Lu2CdSe4 in Fd-3m, interstitial Ag
functional: r²SCAN+rVV10
binding energy for single-Ag insertion: -1.88 eV
ΔV on adding one Ag atom: 12.4 Å3
net spin moment change of the simulation cell after inserting one silver atom: 0.00 μB